Calculated properties

crystal; system; theory; remark; length of the new H-Zr bond in the product [Å]
hydroxylated m-ZrO₂(1̄11), bridging OH coverage 4.5 nm⁻²; "reaction C4H9O2* + H2 → C4H10O2 + H* at a full inhibitor layer of butanal (bound by butanal + H* → C4H9O*; 3.0 per nm²), in-plane cell area 1.33 nm²"; r2SCAN+rVV10; the reference surface relaxed to a lower form; 2.00